DFT (r2SCAN) gives a (010)-oriented surface of monoclinic La6PtSe5 (space group C2/m) (t_film = 12.8 Å) an E_surf of 0.86 J m-2.
DFT (r2SCAN) predicts that the (101) surface of Hf4FePt (space group P4/mcc) (6.3 Å film) has an E_surf of 2.02 J m-2.
DFT (r2SCAN) predicts that a (100)-oriented surface of orthorhombic KNi2Sb2P2 (space group Immm) (t_film = 12.6 Å) has an E_surf of 0.84 J m-2.
r2SCAN+SOC gives a (110)-oriented surface of tetragonal SrAu2Ge2 (space group P4/nmm) (t_film = 8.9 Å) (remark: doubtful: it includes the strain energy of another functional's geometry) an E_surf of 0.82 J m-2.
hybrid DFT (HSE06) predicts that the (010) surface of Hf2ZrRhAu2Al3 (space group Amm2) (5.8 Å film) (remark: doubtful: it includes the strain energy of another functional's geometry) has an E_surf of 2.11 J m-2.
DFT (LDA) predicts that a (010)-oriented surface of monoclinic Li2PbGeS3Se (space group Cm) (t_film = 13.8 Å) (remark: doubtful: it includes the strain energy of another functional's geometry) has an E_surf of 0.54 J m-2.
rev-vdW-DF2 predicts that a (100)-oriented surface of tetragonal BaCuAs (space group I4_1md) (t_film = 11.0 Å) (remark: doubtful: it includes the strain energy of another functional's geometry) has an E_surf of 0.98 J m-2.
hybrid DFT (HSE06) gives the (110) surface of Cd3ZnTe4 (space group Pmc21) (8.6 Å film) an E_surf of 0.32 J m-2.